Calculated properties

formula  symmetry  case  theory  calculated Eg (LDA) [eV]
GaTi2Zr  Cmcm  compare: mixture  DFT-LDA  0.00
vanadyl trifluoride  Cc  compare: structure  DFT-LDA  2.82
rock-salt nickel monohydride  -  compare: elements  DFT-LDA  0.00
CCuLa  P42/mmc  compare: mixture  DFT-LDA  0.00